When layered hexagonal (held flat) GaN with Li on 8.33% of the cation sites and Si on 16.7% of the cation sites (stress-free, one quasi-random Ga36Si8Li4N48 cell) is calculated with r2SCAN (remark: not checked against measurements), the a-axis lattice parameter is 3.275 Å and the cell parameter c is 4.605 Å. We ran LDA on cation-codoped polar orthorhombic Hf₀.₅Zr₀.₅O₂ containing Sc (12.5% of cation sites) and Mo (6.25% of cation sites) (stress-free, Hf₁₃Zr₁₃Sc₄Mo₂O₆₄ SQS supercell, one configuration) (remark: not checked against measurements) and found that its a-axis lattice parameter is 5.191 Å, its lattice constant b is 4.978 Å and its cell parameter c is 5.001 Å. When Mg/Sn co-doped zinc-blende GaN (8.33% Mg and 8.33% Sn, as fractions of cation sites) (stress-free, Ga₄₀Mg₄Sn₄N₄₈ SQS supercell, one configuration) is calculated with LDA (remark: not checked against measurements), the a-axis lattice parameter is 4.509 Å. We ran r²SCAN+rVV10 on perovskite-type SrTiO₃ in which calcium replaces 2 of the strontium atoms and hafnium replaces 2 of the titanium atoms in 8 formula units (one SQS supercell relaxed to zero stress, P1 symmetry, pseudocubic a ≤ b ≤ c) (remark: not checked against measurements) and found that its cell length a is 3.916 Å, its lattice parameter b is 3.917 Å, its unit-cell edge length c is 3.956 Å and its V_cell/Z is 60.68 Å³. When planar-constrained hexagonal h-AlN with 4.17% of the cations replaced by B and 4.17% by Gd (stress-free, Al₄₄B₂Gd₂N₄₈ SQS supercell, one configuration) is calculated with r²SCAN+rVV10 (remark: not checked against measurements), the a-axis lattice parameter is 3.283 Å and the cell parameter c is 4.265 Å. When the zinc-blende phase of Al₀.₆₇Sc₀.₃₃N in which hafnium substitutes for 4.17% of the cations and carbon for 4.17% of the anions (stress-free, Al₃₀Sc₁₆Hf₂C₂N₄₆ SQS supercell, one configuration) is calculated with LDA (remark: not checked against measurements), the a-axis lattice parameter is 4.527 Å. We ran LDA on planar-constrained hexagonal h-AlN with 8.33% of the cations replaced by In and 8.33% by Gd (stress-free, Al₄₀In₄Gd₄N₄₈ SQS supercell, one configuration) (remark: not checked against measurements) and found that its a-axis lattice parameter is 3.368 Å and its cell parameter c is 4.311 Å. When Al₀.₇₅Sc₀.₂₅N with 2.08% of anion sites occupied by As, in the layered hexagonal form held flat (stress-free, Al₃₆Sc₁₂N₄₇As SQS supercell, one configuration) is calculated with LDA (remark: not checked against measurements), the a-axis lattice parameter is 3.386 Å and the cell parameter c is 4.260 Å. When layered hexagonal (held flat) Al0.67Sc0.33N with C on 2.08% of the anion sites and O on 2.08% of the anion sites (stress-free, one quasi-random Al32Sc16CN46O cell) is calculated with LDA (remark: not checked against measurements), the a-axis lattice parameter is 3.405 Å and the cell parameter c is 4.249 Å. When Ge-doped polar orthorhombic Hf₀.₇₅Zr₀.₂₅O₂ (Pca2₁) with Ge on 6.25% of cation sites (stress-free, Hf₂₃Zr₇Ge₂O₆₄ SQS supercell, one configuration) is calculated with r2SCAN (remark: not checked against measurements), the a-axis lattice parameter is 5.295 Å, the lattice constant b is 5.018 Å and the cell parameter c is 5.055 Å. We ran r²SCAN+rVV10 on perovskite SrZrO₃ (1 V_Sr + 2 H_i, 8-f.u. supercell) (most stable configuration found, stress-free, Pm symmetry, pseudocubic setting (a ≤ b ≤ c)) (remark: not checked against measurements) and found that its cell length a is 4.068 Å, its lattice parameter b is 4.103 Å, its unit-cell edge length c is 4.129 Å, its V_cell/Z is 68.93 Å³, its mean bridging-anion bond angle between neighbouring octahedra is 155.0 degrees and its maximum deviation of the cell angles from 90° is 0.3 degrees. We ran LDA on polar orthorhombic (Pca21) Hf0.5Zr0.5O2 with Y on 3.12% of the cation sites and P on 3.12% of the cation sites (stress-free, one quasi-random Hf15Zr15YPO64 cell) (remark: not checked against measurements) and found that its a-axis lattice parameter is 5.210 Å, its lattice constant b is 5.003 Å and its cell parameter c is 5.034 Å. We ran PBEsol on an anatase TiO₂/SnO₂ (001) superlattice (period of 2 + 1 cation planes, relaxed to zero stress, I41/amd symmetry, axes a ≤ b referred to the ideal anatase cell) (remark: not checked against measurements) and found that its cell length a is 3.820 Å, its lattice parameter b is 3.820 Å, its unit-cell edge length c is 10.027 Å and its V_cell/Z is 36.58 Å³. When lutetium-doped GaN, hexagonal BN-like polymorph with planarity enforced, 33.3% cation-site doping (in-plane lattice fixed to that of wurtzite (0001) at -1% biaxial strain, one Ga₃₂Lu₁₆N₄₈ special quasirandom structure) is calculated with r²SCAN+rVV10 (remark: not checked against measurements), the a-axis lattice parameter is 3.324 Å and the cell parameter c is 5.146 Å. We ran LDA on Mg/Si co-doped zinc-blende Al₀.₆₇Sc₀.₃₃N (2.08% Mg and 2.08% Si, as fractions of cation sites) (stress-free, Al₃₀Sc₁₆SiMgN₄₈ SQS supercell, one configuration) (remark: not checked against measurements) and found that its a-axis lattice parameter is 4.497 Å. When rocksalt Al₀.₆₇Sc₀.₃₃N co-doped with 8.33% Si on the cation sublattice and 8.33% C on the anion sublattice (stress-free, Al₂₈Sc₁₆Si₄C₄N₄₄ SQS supercell, one configuration) is calculated with r2SCAN (remark: not checked against measurements), the a-axis lattice parameter is 4.240 Å. We ran r2SCAN on rock salt ZnO with S on 8.33% of the anion sites (no external stress, supercell composition Zn₄₈O₄₄S₄) (remark: not checked against measurements) and found that its a-axis lattice parameter is 4.355 Å. When perovskite BaTiO3 with 4 Pb for Ba in 8 formula units (one quasi-random cell, stress-free, space group P42mc, pseudocubic axes a ≤ b ≤ c) is calculated with r²SCAN+rVV10 (remark: not checked against measurements), the cell length a is 3.929 Å, the lattice parameter b is 3.929 Å, the unit-cell edge length c is 4.118 Å, the V_cell/Z is 63.55 Å³ and the mean bridging-anion bond angle between neighbouring octahedra is 170.3 degrees. When anatase TiO2 with 4 Mg for Ti and 8 Sb for Ti in 12 formula units (lowest arrangement found, stress-free, space group Cm, the ideal anatase cell's axes a ≤ b) is calculated with LDA (remark: not checked against measurements), the cell length a is 3.904 Å, the lattice parameter b is 3.904 Å, the unit-cell edge length c is 9.793 Å, the V_cell/Z is 37.31 Å³ and the maximum deviation of the cell angles from 90° is 0.3 degrees. We ran r²SCAN+rVV10 on planar-constrained hexagonal h-AlN with 12.5% of the cations replaced by Zn and 4.17% by W (stress-free, Al₄₀Zn₆W₂N₄₈ SQS supercell, one configuration) (remark: not checked against measurements) and found that its a-axis lattice parameter is 3.313 Å and its cell parameter c is 4.241 Å. When planar-constrained hexagonal h-AlN with 16.7% of the cations replaced by In and 16.7% by La (stress-free, Al₃₂In₈La₈N₄₈ SQS supercell, one configuration) is calculated with LDA (remark: not checked against measurements), the a-axis lattice parameter is 3.497 Å and the cell parameter c is 4.557 Å. We ran r²SCAN+rVV10 on Ce-doped polar orthorhombic HfO₂ (Pca2₁) with Ce on 12.5% of cation sites (film orientation (001), -2% biaxial strain, Hf₂₈Ce₄O₆₄ simulation cell, one quasi-random structure) (remark: not checked against measurements) and found that its a-axis lattice parameter is 5.167 Å, its lattice constant b is 4.971 Å and its cell parameter c is 5.179 Å. We ran PBEsol on NaCl-type Zn₀.₆₇Mg₀.₃₃O with In on 12.5% of cation sites, compensated by 6.25% cation-site vacancies (stress-free, Zn₂₃Mg₁₆In₆O₄₈ SQS supercell, one configuration) (remark: not checked against measurements) and found that its a-axis lattice parameter is 4.304 Å. When perovskite BaZrO3 with 6 Sn for Zr in 8 formula units (one quasi-random cell, stress-free, space group P4/mmm, pseudocubic axes a ≤ b ≤ c) is calculated with PBEsol (remark: not checked against measurements; its symmetry isn't settled), the cell length a is 4.130 Å, the lattice parameter b is 4.130 Å, the unit-cell edge length c is 4.150 Å, the V_cell/Z is 70.79 Å³ and the mean bridging-anion bond angle between neighbouring octahedra is 180.0 degrees. We ran r²SCAN+rVV10 on rocksalt Al₀.₆₇Sc₀.₃₃N co-doped with 2.08% Zn on the cation sublattice and 2.08% O on the anion sublattice (stress-free, Al₃₁Sc₁₆ZnN₄₇O SQS supercell, one configuration) (remark: not checked against measurements) and found that its a-axis lattice parameter is 4.218 Å. Experiment gives ZnTe (F-43m) a = 6.101 Å (zincblende, 298 K). We ran r2SCAN on ZnTe in F-43m and found that its a-axis length is 6.116 Å. We ran PBEsol on layered hexagonal (held flat) AlN with Mg on 8.33% of the cation sites and Hf on 8.33% of the cation sites (clamped to the wurtzite phase's (0001) plane at 0% biaxial strain, one quasi-random Al40Mg4Hf4N48 cell) (remark: not checked against measurements) and found that its a-axis lattice parameter is 3.180 Å and its cell parameter c is 4.464 Å. When planar-constrained hexagonal h-Al₀.₆₇Sc₀.₃₃N with 8.33% of the cations replaced by Ca and 8.33% by Ti (stress-free, Al₂₄Sc₁₆Ti₄Ca₄N₄₈ SQS supercell, one configuration) is calculated with r²SCAN+rVV10 (remark: not checked against measurements), the a-axis lattice parameter is 3.501 Å and the cell parameter c is 4.358 Å. When planar-constrained hexagonal h-AlN with 16.7% of the cations replaced by Zn and 16.7% by Ti (in-plane lattice fixed to that of wurtzite (0001) at -1% biaxial strain, one Al₃₂Zn₈Ti₈N₄₈ special quasirandom structure) is calculated with LDA (remark: not checked against measurements), the a-axis lattice parameter is 3.111 Å and the cell parameter c is 4.510 Å. We ran r²SCAN+rVV10 on Zn/Sn co-doped zinc-blende GaN (8.33% Zn and 8.33% Sn, as fractions of cation sites) (stress-free, Ga₄₀Zn₄Sn₄N₄₈ SQS supercell, one configuration) (remark: not checked against measurements) and found that its a-axis lattice parameter is 4.533 Å. When the perovskite modification of BaTiO₃ (P4mm phase in a (001) film epitaxially constrained to the LaNiO₃ lattice, pseudocubic setting with a ≤ b) is calculated with PBEsol (remark: not checked against measurements), the cell length a is 3.796 Å, the lattice parameter b is 3.796 Å, the unit-cell edge length c is 4.432 Å, the V_cell/Z is 63.85 Å³ and the mean bridging-anion bond angle between neighbouring octahedra is 167.4 degrees. When polar orthorhombic (Pca21) ZrO2 with Sc on 3.12% of the cation sites and H on 1.56% of the anion sites (stress-free, one quasi-random Zr31ScO63H cell) is calculated with LDA (remark: not checked against measurements), the a-axis lattice parameter is 5.207 Å, the lattice constant b is 5.014 Å and the cell parameter c is 5.032 Å.